β-silicon nitride [P6₃/m, #176], Irᵢ, spin state with total moment 0 μB for defect charge +3 and 1 μB for defect charge +2
functional: HISS
remark: the carrier changes its orbital on the way; such barriers missed their lab check, and real ones can be far lower
height of the crossing point above the initial-state minimum in the configuration coordinate diagram, hole capture at q = +2: 0.03 eV
Marcus-theory energy barrier to hole capture, initial charge +2: 0.03 eV

cubic indium oxide, Fe_In, In site, CN = 6 (O), d_avg = 2.19 Å, M = 4 μB (q = +1), 5 μB (q = 0)
functional: DD-r²SCAN
remark: such barriers missed their lab check, and real ones can be far lower
classical electron trapping barrier from configuration-coordinate potential energy curves, defect charge +1 before capture: 0.39 eV
activation barrier for capture of an electron at charge +1, Marcus model: 0.79 eV

monoclinic hafnium oxide [P2₁/c, #14], N_O–Hᵢ center, at the O site with 3 Hf neighbors (average distance 2.08 Å), spin moment 1 μB in the +3 charge state and 0 μB in the +2 charge state, with the +2 charge state in a metastable structure
functional: r2SCAN
remark: one charge is never the lowest (negative U); it has rearranged away from the named sites; the pair isn't bound at some charges; the host also self-traps holes; from an extrapolated curve; such barriers missed their lab check, and real ones can be far lower
height of the crossing point above the initial-state minimum in the configuration coordinate diagram, hole capture at q = +2: 0.03 eV
Marcus-theory energy barrier to hole capture, initial charge +2: 0.01 eV

monoclinic zirconia, Os_Zr, spin state with total moment 3 μB for defect charge +1 and 2 μB for defect charge 0
functional: HISS
remark: the host also self-traps holes; such barriers missed their lab check, and real ones can be far lower
height of the crossing point above the initial-state minimum in the configuration coordinate diagram, hole capture at q = 0: 1.51 eV
Marcus-theory energy barrier to hole capture, initial charge 0: 1.33 eV

InGaZnO₄ (IGZO) [P2/m, #10], V_Ga–Hᵢ center, ordered-cation model, N↑ − N↓ equivalent to 1 μB at q = +1 and 0 μB at q = 0
functional: DD-r²SCAN
remark: one charge is never the lowest (negative U); the carrier changes its orbital on the way; such barriers missed their lab check, and real ones can be far lower
classical electron trapping barrier from configuration-coordinate potential energy curves, defect charge +1 before capture: 0.04 eV
activation barrier for capture of an electron at charge +1, Marcus model: 0.06 eV
Marcus-theory energy barrier to hole capture, initial charge 0: 0.04 eV

sinoite (disilicon dinitride oxide), Zn_Si, total magnetic moment 2 μB for q = 0 and 1 μB for q = -1, metastable configuration at q = -1
functional: r2SCAN
remark: from an extrapolated curve; such barriers missed their lab check, and real ones can be far lower
height of the crossing point above the initial-state minimum in the configuration coordinate diagram, hole capture at q = -1: 0.02 eV
Marcus-theory energy barrier to hole capture, initial charge -1: 0.01 eV

4H-silicon carbide, Ptᵢ, spin state with total moment 0 μB for defect charge 0 and 1 μB for defect charge -1
functional: HSE06
remark: such barriers missed their lab check, and real ones can be far lower
classical electron trapping barrier from configuration-coordinate potential energy curves, defect charge 0 before capture: 0.06 eV

cubic indium phosphide [F4̄3m, #216], Ir_In, spin state with total moment 2 μB for defect charge 0 and 3 μB for defect charge -1
functional: HSE06
remark: the spin is unsure; such barriers missed their lab check, and real ones can be far lower
classical electron trapping barrier from configuration-coordinate potential energy curves, defect charge 0 before capture: 0.03 eV
activation barrier for capture of an electron at charge 0, Marcus model: 0.03 eV
Marcus-theory energy barrier to hole capture, initial charge -1: 1.05 eV

beta-Ga2O3 [C2/m], N on O's site, on the O site with 3 Ga neighbours at a mean 1.91 Å, net spin 1 μB at charge +2 and 0 μB at charge +1, in a metastable form at charge +1
functional: HSE06
remark: the host also self-traps holes; from an extrapolated curve; such barriers missed their lab check, and real ones can be far lower
height of the crossing point above the initial-state minimum in the configuration coordinate diagram, hole capture at q = +1: 0.01 eV

α-alumina [R3̄c, #167], S_O, spin state with total moment 1 μB for defect charge +1 and 0 μB for defect charge 0
functional: DD-r²SCAN
remark: one charge is never the lowest (negative U); such barriers missed their lab check, and real ones can be far lower
height of the crossing point above the initial-state minimum in the configuration coordinate diagram, hole capture at q = 0: 0.54 eV
Marcus-theory energy barrier to hole capture, initial charge 0: 0.41 eV

wurtzite gallium nitride, K_Ga, spin state with total moment 1 μB for defect charge -1 and 0 μB for defect charge -2
functional: r2SCAN
remark: from an extrapolated curve; such barriers missed their lab check, and real ones can be far lower
height of the crossing point above the initial-state minimum in the configuration coordinate diagram, hole capture at q = -2: 0.87 eV

α-quartz silica [P3₂21, #154], Pd_Si, total magnetic moment 2 μB for q = 0 and 1 μB for q = -1, metastable configuration at q = -1
functional: HSE06
remark: the spin is unsure; a lower state was found; from an extrapolated curve; such barriers missed their lab check, and real ones can be far lower
height of the crossing point above the initial-state minimum in the configuration coordinate diagram, hole capture at q = -1: 0.91 eV